IrHf (space group No. 11)
functional: r2SCAN
resistivity times mean free path along worst axis: 20.6 ×10⁻¹⁶ Ω m²

Mg3IrAl3Si2 (space group P-62m)
functional: r2SCAN
resistivity times mean free path along worst axis: 12.9 ×10⁻¹⁶ Ω m²

AgPd2Mn (space group No. 123)
functional: r2SCAN
resistivity times mean free path along worst axis: 13.2 ×10⁻¹⁶ Ω m²
spin polarisation of current: 38 %

Rh2BaB2 (space group No. 139)
functional: r2SCAN
resistivity times mean free path along worst axis: 45.2 ×10⁻¹⁶ Ω m²

ordered ZrTe0.5Se0.5 (space group No. 99)
functional: r2SCAN
resistivity times mean free path along worst axis: 164 ×10⁻¹⁶ Ω m²

PdMn4Ta5 (space group No. 123)
functional: r2SCAN
resistivity times mean free path along worst axis: 55.9 ×10⁻¹⁶ Ω m²

HfMg2Sc2 (space group No. 139)
functional: r2SCAN
resistivity times mean free path along worst axis: 59.5 ×10⁻¹⁶ Ω m²

CoNiSe4 (space group No. 12)
functional: r2SCAN+rVV10
resistivity times mean free path along worst axis: 31.7 ×10⁻¹⁶ Ω m²